Simulation summary

transition-state theory on optB88-vdW//r²SCAN+rVV10 gives the reaction MoCp2H2 → MoH(C5H5)2* + H* (MoCp2H2 = bis(cyclopentadienyl)dihydridomolybdenum) at a full inhibitor layer of acetic acid (bound by AcOH → C2H3O2* + ½ H2; 7.4 per nm²) on bare W(110) slab (at a gas pressure of 10 Pa, in a 1.48 nm² simulation cell) (remark: not checked against measurements; from a constrained structure, not a true saddle; the inhibitors move aside, over an unknown barrier; with estimated vibrations) an Arrhenius activation energy for reaction from the adsorbed state (250 °C) of 5.29 eV, a log10 of the first-order rate constant for reaction of the adsorbed species, in s⁻¹, at 250 °C of -38.7 and a log10 of the reaction probability at 250 °C of -51.0.
transition-state theory on rev-vdW-DF2//r²SCAN+rVV10 gives the reaction O-H* + Ru(EtCp)2 → O-Ru(EtCp)* + EtCpH (Ru(EtCp)2 = bis(ethylcyclopentadienyl)ruthenium) at a full inhibitor layer of butylphosphonic acid (bound by BuPO3H2 + OH* → PC4H10O3* + H2O; 3.3 per nm²), less one molecule per cell, on amorphous HfO2 with 6.7 OH per nm² (1.19 nm² cell, gas at 10 Pa) (remark: not checked against measurements; an unconfirmed saddle; one patch of a glass that a learned potential made; with estimated vibrations) an Arrhenius activation energy for reaction from the adsorbed state (250 °C) of 2.02 eV, a log10 of the first-order rate constant for reaction of the adsorbed species, in s⁻¹, at 250 °C of -7.3, a log10 of the back-reaction rate constant in s⁻¹ at 250 °C of 12.7 and a log10 of the reaction probability at 250 °C of -14.3.
transition-state theory on r²SCAN+rVV10 gives the reaction [C4H9O3P]H* + MoOCl4 → [C4H9O3P]MoOCl3* + HCl at a full inhibitor layer of butylphosphonic acid (bound by BuPO3H2 + OH* → PC4H10O3* + H2O; 5.4 per nm²), less one molecule per cell, on amorphous Al2O3 with 7.2 OH per nm² (1.11 nm² cell, gas at 10 Pa) (remark: not checked against measurements; one patch of a glass that a learned potential made; the reference layer relaxed to a lower form; the slab has a lower form; with estimated vibrations) an Arrhenius activation energy for reaction from the adsorbed state (400 °C) of 1.12 eV, a log10 of the pre-exponential factor for the reaction from the adsorbed state in s⁻¹ at 400 °C of 11.9, a log10 of the first-order rate constant for reaction of the adsorbed species, in s⁻¹, at 400 °C of 3.5 and a log10 of the reaction probability at 400 °C of -6.7.
transition-state theory on rev-vdW-DF2//r²SCAN+rVV10 gives the reaction H2 → H* + H* (opening one of the surface's Si-Si bonds) on Si(100)-(2×1) with two H per dimer, one on each dimer atom (at a gas pressure of 10 Pa, in a 1.18 nm² simulation cell) (remark: r2SCAN+rVV10 missed its lab check on barriers) an Arrhenius activation energy for reaction from the adsorbed state (250 °C) of 2.42 eV, a log10 of the first-order rate constant for reaction of the adsorbed species, in s⁻¹, at 250 °C of -12.7, a log10 of the back-reaction rate constant in s⁻¹ at 250 °C of -11.3 and a log10 of the reaction probability at 250 °C of -25.5.
transition-state theory on r²SCAN+rVV10 gives the reaction O-H* + MoCl5 → O-MoCl4* + HCl at a full inhibitor layer of aniline (bound by aniline + OH* → C6H6N* + H2O; 2.3 per nm²) on hydroxylated monoclinic ZrO$_2$($\bar{1}$11) with 4.5 bridging OH nm⁻² (at a gas pressure of 10 Pa, in a 1.33 nm² simulation cell) (remark: not checked against measurements; from a constrained structure, not a true saddle; with estimated vibrations) an Arrhenius activation energy for reaction from the adsorbed state (400 °C) of 1.38 eV, a log10 of the pre-exponential factor for the reaction from the adsorbed state in s⁻¹ at 400 °C of 13.1, a log10 of the first-order rate constant for reaction of the adsorbed species, in s⁻¹, at 400 °C of 2.7, a log10 of the back-reaction rate constant in s⁻¹ at 400 °C of 10.6 and a log10 of the reaction probability at 400 °C of -0.1.
transition-state theory on r²SCAN+rVV10 gives the reaction N-H* + HfCl4 → N-HfCl3* + HCl at a full inhibitor layer of hexafluoroacetylacetone (enol) (bound by Hhfac + NH2* → C5HO2F6* + NH3; 1.7 per nm²), less one molecule per cell, on a-Si$_3$N$_4$ with an areal density of 4.3 per nm² for NH$_2$ and 4.3 per nm² for NH (at a gas pressure of 10 Pa, in a 1.16 nm² simulation cell) (remark: not checked against measurements; an unconfirmed saddle; its edge-sharing tetrahedra may be unusually reactive; one patch of a glass that a learned potential made; the slab has a lower form; with estimated vibrations) an Arrhenius activation energy for reaction from the adsorbed state (250 °C) of 1.37 eV, a log10 of the pre-exponential factor for the reaction from the adsorbed state in s⁻¹ at 250 °C of 13.1, a log10 of the first-order rate constant for reaction of the adsorbed species, in s⁻¹, at 250 °C of -0.1 and a log10 of the reaction probability at 250 °C of -0.5.
transition-state theory on HSE06-D3(BJ)//r²SCAN+rVV10 predicts that the reaction O-H* + MoCl5 → O-MoCl4* + HCl at a full inhibitor layer of (dimethylamino)trimethylsilane (bound by SiMe3(NMe2) + H* → SiC3H9* + C2H7N; 2.8 per nm²) on Cu$_2$O(100) with 5.6 bridging OH/nm² (model of native copper oxide) (at a gas pressure of 10 Pa, in a 1.43 nm² simulation cell) (remark: not checked against measurements; an unconfirmed saddle; its electronic state is in doubt; the adsorbed precursor is ionized, so this holds only at about one per cell; with estimated vibrations) has an Arrhenius activation energy for reaction from the adsorbed state (400 °C) of 2.10 eV and a log10 of the first-order rate constant for reaction of the adsorbed species, in s⁻¹, at 400 °C of -3.0.
transition-state theory on rev-vdW-DF2//r²SCAN+rVV10 predicts that the reaction HfCl4 → HfCl3* + Cl* at a full inhibitor layer of bis(dimethylamino)dimethylsilane (bound by SiMe2(NMe2)2 → SiC6H17N2* + ½ H2; 2.0 per nm²) on bare Mo(110) slab (at a gas pressure of 10 Pa, in a 1.54 nm² simulation cell) (remark: not checked against measurements; from a constrained structure, not a true saddle; the inhibitors move aside, over an unknown barrier; the top may be a constrained point on the way into the layer; with estimated vibrations) has an Arrhenius activation energy for reaction from the adsorbed state (250 °C) of 0.72 eV, a log10 of the first-order rate constant for reaction of the adsorbed species, in s⁻¹, at 250 °C of 5.9, a log10 of the back-reaction rate constant in s⁻¹ at 250 °C of -5.9 and a log10 of the reaction probability at 250 °C of -7.3.
transition-state theory on r²SCAN+rVV10 predicts that the reaction O-H* + Ru(acac)2(CO)2 → O-Ru(acac)(CO)2* + Hacac (Ru(acac)2(CO)2 = bis(acetylacetonato)dicarbonylruthenium) on non-crystalline SiO$_2$ with 4.1 surface OH groups per square nanometer (at a gas pressure of 10 Pa, in a 1.45 nm² simulation cell) (remark: this method missed its lab check on sticking probabilities; an approximate top, which may be no true saddle; crowded by its periodic images; one patch of a glass that a learned potential made; the saddle may be that of another motion; the slab has a lower form) has an Arrhenius activation energy for reaction from the adsorbed state (250 °C) of 1.07 eV, a log10 of the pre-exponential factor for the reaction from the adsorbed state in s⁻¹ at 250 °C of 12.5, a log10 of the first-order rate constant for reaction of the adsorbed species, in s⁻¹, at 250 °C of 2.2, a log10 of the back-reaction rate constant in s⁻¹ at 250 °C of 6.6 and a log10(r$_{fwd}$ / s⁻¹) per site at 250 °C, reverse reaction neglected of -2.2.
transition-state theory on rev-vdW-DF2//r²SCAN+rVV10 gives the reaction F* + aniline → NHPh* + HF on F-terminated TiN(111) (a full F monolayer on the sites of the next N layer) (at a gas pressure of 10 Pa, in a 0.93 nm² simulation cell) (remark: this method missed its lab check on sticking probabilities) an Arrhenius activation energy for reaction from the adsorbed state (250 °C) of 2.34 eV, a log10 of the first-order rate constant for reaction of the adsorbed species, in s⁻¹, at 250 °C of -11.2, a log10 of the back-reaction rate constant in s⁻¹ at 250 °C of 1.4 and a log10 of the reaction probability at 250 °C of -24.5.
transition-state theory on ωB97M-V//r²SCAN+rVV10 gives the reaction [C2H5O]* + Ru(tmm)(CO)3 → [C2H5O]Ru(tmm)(CO)2* + CO (Ru(tmm)(CO)3 = tricarbonyl(trimethylenemethane)ruthenium) at a full inhibitor layer of ethanol (bound by EtOH + OH* → C2H5O* + H2O; 4.1 per nm²) on non-crystalline TiO$_2$ with 4.1 surface OH groups per square nanometer (at a gas pressure of 10 Pa, in a 1.46 nm² simulation cell) (remark: not checked against measurements; an unconfirmed saddle; one patch of a glass that a learned potential made; with estimated vibrations) an Arrhenius activation energy for reaction from the adsorbed state (250 °C) of 1.54 eV, a log10 of the first-order rate constant for reaction of the adsorbed species, in s⁻¹, at 250 °C of -2.1, a log10 of the back-reaction rate constant in s⁻¹ at 250 °C of 8.4 and a log10 of the reaction probability at 250 °C of -13.5.
transition-state theory on optB88-vdW//r²SCAN+rVV10 gives the reaction [C6H13S]* + RuO4 → [C6H13S]ORuO3* at a full inhibitor layer of hexanethiol (bound by HexSH → C6H13S* + ½ H2; 5.7 per nm²) on bare Ru(0001) slab (at a gas pressure of 10 Pa, in a 1.57 nm² simulation cell) (remark: not checked against measurements; each molecule is taken to wait as the bound ion; from a constrained structure, not a true saddle; the adsorbed precursor is ionized, so this holds only at about one per cell; the top may be a constrained point on the way into the layer; with estimated vibrations) an Arrhenius activation energy for reaction from the adsorbed state (250 °C) of 0.97 eV and a log10 of the first-order rate constant for reaction of the adsorbed species, in s⁻¹, at 250 °C of 2.7.
transition-state theory on optB88-vdW//r²SCAN+rVV10 gives the reaction Hf(OiPr)4 → Hf(OiPr)3* + OiPr* (Hf(OiPr)4 = tetraisopropoxohafnium) at a full inhibitor layer of acetylacetone (enol) (bound by Hacac → C5H7O2* + ½ H2; 2.7 per nm²), less one molecule per cell, on bare Cu(111) slab (at a gas pressure of 10 Pa, in a 1.48 nm² simulation cell) (remark: not checked against measurements; from a constrained structure, not a true saddle; the inhibitors move aside, over an unknown barrier; with estimated vibrations) an Arrhenius activation energy for reaction from the adsorbed state (250 °C) of 0.89 eV, a log10 of the first-order rate constant for reaction of the adsorbed species, in s⁻¹, at 250 °C of 4.5 and a log10(r$_{fwd}$ / s⁻¹) per site at 250 °C, reverse reaction neglected of -0.9.
transition-state theory on rev-vdW-DF2//r²SCAN+rVV10 gives the reaction OH* + AcOH → OAc* + H2O (AcOH = acetic acid) on amorphous MoO$_3$ with 4.1 OH/nm² (model of the native oxide on Mo) (at a gas pressure of 10 Pa, in a 1.46 nm² simulation cell) (remark: this method missed its lab check on sticking probabilities; a lower path may exist; one patch of a glass that a learned potential made) an Arrhenius activation energy for reaction from the adsorbed state (250 °C) of 0.61 eV, a log10 of the first-order rate constant for reaction of the adsorbed species, in s⁻¹, at 250 °C of 6.3, a log10 of the back-reaction rate constant in s⁻¹ at 250 °C of 12.1 and a log10 of the reaction probability at 250 °C of -2.3.
transition-state theory on r²SCAN+rVV10 gives the reaction [C2H3O2]* + Ru(tmm)(CO)3 → [C2H3O2]Ru(tmm)(CO)2* + CO (Ru(tmm)(CO)3 = tricarbonyl(trimethylenemethane)ruthenium) at a full inhibitor layer of acetic acid (bound by AcOH → C2H3O2* + H*; 3.2 per nm²), less one molecule per cell, on clean TiSi$_2$(001) with the C54 structure (at a gas pressure of 10 Pa, in a 1.57 nm² simulation cell) (remark: not checked against measurements; an unconfirmed saddle; the slab has a lower form; with estimated vibrations) an Arrhenius activation energy for reaction from the adsorbed state (250 °C) of 1.16 eV, a log10 of the pre-exponential factor for the reaction from the adsorbed state in s⁻¹ at 250 °C of 13.1, a log10 of the first-order rate constant for reaction of the adsorbed species, in s⁻¹, at 250 °C of 1.9, a log10 of the back-reaction rate constant in s⁻¹ at 250 °C of 12.4 and a log10 of the reaction probability at 250 °C of -11.6.
transition-state theory on optB88-vdW//r²SCAN+rVV10 gives the reaction O-H* + MoO2Cl2 → O-MoO2Cl* + HCl at a full inhibitor layer of acetic acid (bound by AcOH + OH* → C2H3O2* + H2O; 3.9 per nm²), less one molecule per cell, on non-crystalline Ta$_2$O$_5$ with 4.7 surface OH groups per square nanometer (at a gas pressure of 10 Pa, in a 1.27 nm² simulation cell) (remark: not checked against measurements; from a constrained structure, not a true saddle; one patch of a glass that a learned potential made; the slab has a lower form; with estimated vibrations) an Arrhenius activation energy for reaction from the adsorbed state (400 °C) of 1.33 eV, a log10 of the first-order rate constant for reaction of the adsorbed species, in s⁻¹, at 400 °C of 3.3 and a log10 of the reaction probability at 400 °C of -2.5.